DFT results

[r2SCAN] Y5Ge6 [Cmmm], (010) surface: workfunction = 2.86 eV
[r2SCAN] LaCuGe2 (131) surface [Cmcm]: workfunction = 3.79 eV
[r2SCAN] Rh3CdB (111) surface [Pm-3m]: workfunction = 5.09 eV
[r2SCAN+rVV10] Ca3Au4 (14-50) surface [R-3]: workfunction = 3.22 eV
[r2SCAN] Li3Ir (031) surface [Pnma]: workfunction = 2.58 eV
[r2SCAN+rVV10] LiSn2Te3 (103) surface [Immm]: workfunction = 4.77 eV
[r2SCAN+rVV10] TaNbB (001) surface [Cmcm]: workfunction = 3.76 eV
[r2SCAN] Ti4SiC2 (110) surface [Cmcm]: workfunction = 3.88 eV
[r2SCAN] CrAs (20-23) surface [P6_3/mmc]: workfunction = 4.56 eV
[r2SCAN] Mg3SnO (111) surface [Pm-3m]: workfunction = 4.08 eV
[PBEsol] HgBi2 [P-3m1], (01-11) surface: workfunction = 4.17 eV
[r2SCAN] CaAg10Al2 (012) surface [Fmmm]: workfunction = 4.02 eV